Compound; Space group; Case; Method; Remark; Electron affinity [eV]; observed
In2Ga2AlAs5; R3m, rhombohedral; (11-20)-oriented surface, 8.3 Å film; LDA; -; 4.1; -
RbLuSe2; R-3m, rhombohedral; (11-20)-oriented surface, 8.3 Å film; PBE+D3(BJ); doubtful: the cell isn't fully relaxed; 2.2; -
Pb2SnSeTe2; P-3m1, trigonal; (10-10)-oriented surface, 15.7 Å film; LDA; -; 4.2; -
SiSSe; P3m1; sheet, 2 layers; LDA; doubtful; 5.4; -
cubic BAs; -; (110)-oriented surface, 15.3 Å film; RPBE; -; 4.6; -
AlIn2GaSe4; -; nanosheet; PBE; doubtful; 4.4; -
Ga2AlAs2Sb; Pmn21; (100) surface, 4.1 Å film; LDA; -; 3.9; -
Bi2Te2Se; R-3m; sheet, 3 layers; SCAN; -; 4.7; -
Zn4S3Se; Cm, monoclinic; (010)-oriented surface, 9.8 Å film; r²SCAN+rVV10; -; 3.6; -
InGaAlP3; P3m1, trigonal; (11-20)-oriented surface, 7.9 Å film; PBEsol; -; 4.2; -
3R-MoS2; R3m; sheet, 4 layers; HSE06@PBE; doubtful; 3.8; MoS2 (P63/mmc): electron affinity 4 eV
BiSbSeTe2; C2/m; sheet, 2 layers; r²SCAN+D4; -; 4.4; -